[HSE06] monoclinic magnesium monosulfide (MgS) (Cm): hole mass (harmonic mean over directions) = 0.738 m_e
[r²SCAN] SnO2 (Pnma), (001) surface, 11.3 Å film: calculated band gap = 2.03 eV [experiment: SnO2 (P42/mnm): band gap 3.5 eV (n-type electrode)]